Simulation summary

## tetragonal PtPd5Mg2B (space group I4mm)
DFT-LDA results
near-Fermi-level density of states (DOS, window half-width ≈ 0.4 eV): 0.504 states/eV per atom

## NiGa3 (space group P42/mnm)
DFT-LDA results
near-Fermi-level density of states (DOS, window half-width ≈ 0.4 eV): 0.425 states/eV per atom